Simulation summary

crystal & space group & system & method & result \\
\hline
Li2PdH4 & I4/mmm, no. 139 & - & DFT (PBEsol) & lowest optical phonon at the zone centre (negative if imaginary) 231.0 cm⁻¹ \\
CsCdSb & P4/nmm, no. 129 & - & DFT (PBEsol) & lowest optical phonon at the zone centre (negative if imaginary) 26.20 cm⁻¹ \\
cubic Laves phase Au2Pb & - & - & r2SCAN meta-GGA & lowest optical phonon at the zone centre (negative if imaginary) -25.00 cm⁻¹ \\
TiSiC2 & P3m1, no. 156 & - & DFT (PBE) & lowest optical phonon at the zone centre (negative if imaginary) 59.74 cm⁻¹ \\
Hf3NbO8 & P-4m2, no. 115 & - & CHGNet 0.3.0 (machine-learned potential) & lowest optical phonon at the zone centre (negative if imaginary) -42.32 cm⁻¹ \\
Pb2YTaF12 & C222, no. 21 & - & PET-MAD-S 1.6 (machine-learned potential) & lowest optical phonon at the zone centre (negative if imaginary) -25.83 cm⁻¹ \\
beta-CuCl & - & - & DFT-LDA & lowest optical phonon at the zone centre (negative if imaginary) 29.70 cm⁻¹ \\
P & - & sheet & DFT (PBE) & lowest optical phonon at the zone centre (negative if imaginary) 138.8 cm⁻¹ \\
Zn2SSe & P-4m2, no. 115 & +0.8% biaxial strain in the (110) plane & revPBE+D3 & lowest optical phonon at the zone centre (negative if imaginary) 58.30 cm⁻¹ \\
In2AlSb3 & P3m1, no. 156 & on the lattice of Ga2AlSb3 & PET-MAD-S 1.6 (machine-learned potential) & lowest optical phonon at the zone centre (negative if imaginary) 15.62 cm⁻¹ \\
CdHgS2 & P3m1, no. 156 & +2.4% biaxial strain in the (10-10) plane & r2SCAN meta-GGA & lowest optical phonon at the zone centre (negative if imaginary) 30.92 cm⁻¹ \\
LiBeAs & P4/nmm, no. 129 & +0.75% biaxial strain in the (110) plane & DFT (PBE) & lowest optical phonon at the zone centre (negative if imaginary) 108.8 cm⁻¹; mean electronic relative permittivity 9.272; long-wavelength refractive index (mean over directions) 3.045 \\